Calculated properties

We ran r2SCAN on the (101) surface of Bi2O2Se (I4/mmm) (3.7 Å film) and found that its ionization potential (IP) is 5.3 eV. Measurements on Bi2O2Se (I4/mmm) find an ionisation energy of 5.1 eV (n-type, valence band level). We ran r2SCAN on In3Ga2P2As3(11-20) (#160) (8.2 Å thick layer) and found that its ionization potential (IP) is 5.3 eV. We ran optB88-vdW on InN(10-10) (15.5 Å thick layer) and found that its ionization potential (IP) is 5.3 eV. When t-ZrO2(1 0 0) (10.8 Å thick layer) is calculated with PBEsol, the ionization potential (IP) is 5.8 eV. When a 2D form of Hf3SSe5 (#146) (2-layer) is calculated with rev-vdW-DF2, the ionization potential (IP) is 5.8 eV. We ran HSE06@PBE on GdFeO3-type BaZrS3(1 0 0) (7.1 Å thick layer) and found that its ionization potential (IP) is 6.6 eV. When In2Al3P4As(1 0 0) (#44) (4.0 Å thick layer) is calculated with HSE06@PBE, the ionization potential (IP) is 6.2 eV. We ran HSEsol on NaCuO2(0 1 0) (#12) (8.3 Å thick layer) and found that its ionization potential (IP) is 4.9 eV.